First-principles data

HCOOH on amorphous Al2O3 with 7.2 OH/nm², molecular adsorption, coverage 0.90 nm⁻² / r2SCAN+rVV10 (remark: one small patch, and a learned potential made the glass; the surface is metastable, as it has a lower form; at best metastable, as a reacted form is lower in r2SCAN+rVV10) / net atoms-in-molecules (Bader) charge on the adsorbate -0.06 e / adsorption-induced vacuum level shift -0.39 eV
COH on the Al-terminated (110) surface of Al3Ta / rev-vdW-DF2 / net QTAIM charge on the adsorbate -1.62 e / adsorbate-induced work function change, one adsorbate per 1.4 nm² 0.12 eV / largest harmonic frequency of the adsorbed species 3369 cm-1
MoOCl4 adsorbed on amorphous SiO2 with 4.1 F per nm², molecular adsorption, coverage 0.69 nm⁻² / r2SCAN+rVV10 (remark: one small patch, and a learned potential made the glass; the surface is metastable, as it has a lower form; at best metastable, as a reacted form is lower in r2SCAN+rVV10) / net atoms-in-molecules (Bader) charge on the adsorbate 0.03 e / adsorption-induced vacuum level shift -0.02 eV
aniline adsorbed on Mo(110), with half a layer of O in threefold hollows (2×1), coverage 0.89 per nm², intact / r2SCAN+rVV10 / net atoms-in-molecules (Bader) charge on the adsorbate 0.15 e / ΔΦ_ads -0.95 eV
HexSH adsorbed on TiN(111), with a full layer of NH in the places of the next N, molecular adsorption, coverage 0.68 nm⁻² / r2SCAN+rVV10 (remark: an idealized termination) / net atoms-in-molecules (Bader) charge on the adsorbate -0.01 e / ΔΦ_ads 0.08 eV
Mo(N(CH3)2)2 adsorbed on Si-terminated tetragonal MoSi2(112) precovered with 14.5 Si per nm², 1.65 nm² cell / rev-vdW-DF2 (remark: the surface itself rearranges; the search may have missed a lower arrangement of the layer) / net QTAIM charge on the adsorbate -0.94 e / work-function difference between the surface with and without the adsorbate -0.93 eV / largest harmonic frequency of the adsorbed species 3025 cm-1
adsorbed I atom on I-precovered Ru(0001), precoverage 5.9 × 10¹⁴ cm⁻², simulation cell of 1.02 nm² in the surface plane / rev-vdW-DF2 / net QTAIM charge on the adsorbate -0.31 e / work-function difference between the surface with and without the adsorbate 0.18 eV / largest harmonic frequency of the adsorbed species 114 cm-1
CCH2OH adsorbed on Ir(111) / rev-vdW-DF2 / net QTAIM charge on the adsorbate -0.26 e / adsorbate-induced work function change, one adsorbate per 1.03 nm² -0.06 eV / largest harmonic frequency of the adsorbed species 3583 cm-1
CH3 adsorbed on fluorinated monoclinic HfO2(-111), with 18.3 F per nm², coverage 0.76 per nm², intact / r2SCAN+rVV10 (remark: the surface is metastable, as it has a lower form) / net atoms-in-molecules (Bader) charge on the adsorbate 0.07 e / adsorption-induced vacuum level shift -0.24 eV / adsorbate spin magnetic moment from Hirshfeld partitioning (absolute value) 0.87 Bohr magnetons
W(110) with adsorbed CH2NC / rev-vdW-DF2 / net QTAIM charge on the adsorbate -1.42 e / adsorbate-induced work function change, one adsorbate per 1.14 nm² -0.27 eV / largest harmonic frequency of the adsorbed species 3048 cm-1
W(NtBu)2(NMe2)2 adsorbed on bare Cu(111), molecular adsorption, coverage 0.67 nm⁻² / r2SCAN+rVV10 / net atoms-in-molecules (Bader) charge on the adsorbate -0.07 e / ΔΦ_ads -1.63 eV
SiH3Cl/C54-TiSi2(001) adsorption system with a bare substrate, molecular adsorption, coverage 0.64 nm⁻² / r2SCAN+rVV10 (remark: the thin slab distorts; the surface is metastable, as it has a lower form; at best metastable, as a reacted form is lower in r2SCAN+rVV10) / net atoms-in-molecules (Bader) charge on the adsorbate -0.77 e / ΔΦ_ads 0.57 eV
octafluorocyclobutane adsorbed on bare θ-TaN(0001), ending in Ta, coverage 1.12 per nm², intact / r2SCAN+rVV10 (remark: the surface is metastable, as it has a lower form; at best metastable, as a reacted form is lower in r2SCAN+rVV10) / net atoms-in-molecules (Bader) charge on the adsorbate -0.10 e / ΔΦ_ads -0.25 eV
c-[C(CHCH)CHCHCHCH] adsorbed on RuAl(100) with Al termination / rev-vdW-DF2 / net QTAIM charge on the adsorbate -1.69 e / adsorbate-induced work function change, one adsorbate per 1.07 nm² 0.28 eV / largest harmonic frequency of the adsorbed species 3106 cm-1
cyclo-CCCH2CHCCCHCH2 adsorbed on Rh(211) / rev-vdW-DF2 / net QTAIM charge on the adsorbate -0.69 e / adsorbate-induced work function change, one adsorbate per 1.07 nm² -0.57 eV / largest harmonic frequency of the adsorbed species 2978 cm-1
SiCl4 adsorbed on hydroxylated wurtzite ZnO(0001), with 5.6 bridging OH per nm², coverage 0.92 per nm², intact / r2SCAN+rVV10 (remark: the slab has an unscreened polarization field; at best metastable, as a reacted form is lower in r2SCAN+rVV10; a bond of the surface opens) / net atoms-in-molecules (Bader) charge on the adsorbate 0.01 e / adsorption-induced vacuum level shift 1.86 eV
RuCp2 adsorbed on β-Si3N4(0001) with 6.0 OH and 6.0 NH per nm², molecular adsorption, coverage 0.67 nm⁻² / r2SCAN+rVV10 (remark: the surface is metastable, as it has a lower form) / net atoms-in-molecules (Bader) charge on the adsorbate 0.07 e / adsorption-induced vacuum level shift -0.73 eV
SF6/CoSi2(111) adsorption system, bare substrate with Si-Co-Si trilayer termination, molecular adsorption, coverage 0.91 nm⁻² / r2SCAN+rVV10 (remark: at best metastable, as a reacted form is lower in r2SCAN+rVV10) / net atoms-in-molecules (Bader) charge on the adsorbate -0.04 e / ΔΦ_ads -0.06 eV
adsorbed SiHF2 on the Ru/Si-terminated (110) surface of CsCl-type RuSi / rev-vdW-DF2 / net QTAIM charge on the adsorbate 0.05 e / adsorbate-induced work function change, one adsorbate per 0.97 nm² 0.43 eV / largest harmonic frequency of the adsorbed species 1703 cm-1
Ti(NMe2)4 adsorbed on hydroxylated hexagonal La2O3(0001), with 10.0 OH per nm², coverage 0.83 per nm², intact / r2SCAN+rVV10 (remark: one of several forms of this termination; the surface is metastable, as it has a lower form) / net atoms-in-molecules (Bader) charge on the adsorbate -0.04 e / adsorption-induced vacuum level shift 0.32 eV
Ti(CH3NCH2)(N(CH3)2)Cl2* on Al3Ti(110) (Al-terminated) / rev-vdW-DF2 / net QTAIM charge on the adsorbate -2.26 e / adsorbate-induced work function change, one adsorbate per 1.4 nm² -0.30 eV / largest harmonic frequency of the adsorbed species 3053 cm-1
CoCp2 adsorbed on Si0.5Ge0.5(100)-(2×1), with one H on each dimer atom, molecular adsorption, coverage 0.82 nm⁻² / r2SCAN+rVV10 (remark: the gap nearly closes, so it's sensitive to the cell and method; one random arrangement of the alloy) / net atoms-in-molecules (Bader) charge on the adsorbate 0.05 e / adsorption-induced vacuum level shift -0.39 eV / adsorbate spin magnetic moment from Hirshfeld partitioning (absolute value) 0.92 Bohr magnetons
SiMe3(OMe) adsorbed on bare α-MoO3(010), molecular adsorption, coverage 0.77 nm⁻² / r2SCAN+rVV10 (remark: at best metastable, as a reacted form is lower in r2SCAN+rVV10) / net atoms-in-molecules (Bader) charge on the adsorbate 0.05 e / adsorption-induced vacuum level shift -0.39 eV